Simulation summary

## Be-doped polar orthorhombic HfO₂ (Pca2₁) with Be on 3.12% of cation sites and charge-compensating vacancies on 1.56% of O sites, (111)-oriented film at -2% biaxial strain, single Hf₃₁BeO₆₃ special quasirandom structure
PBEsol results
remark: not checked against measurements
cell parameter a: 5.188 Å
b: 4.994 Å
c-axis lattice constant: 4.989 Å

## OH-terminated α-cristobalite SiO₂(101) with 4.9 single Si-OH groups per nm², band of the bend of OH bonded to Hf and Si (one mode per cell) at the reacting site before the step O-HfI3* + H2S → O-HfI2(SH)* + HI (earlier: HfI4 binds at O-H and loses I as HI), 1.6 nm² surface cell
rev-vdW-DF2 results
remark: not checked against measurements
integrated IR absorption intensity per cell, polarised along the surface normal: 82 km/mol